First-principles data

According to r2SCAN, monoclinic Y2Ir2Al3 in C2/m has a distance between the nearest iridium and aluminum atoms of 2.54 angstrom and a distance between the nearest yttrium and iridium atoms of 2.95 angstrom.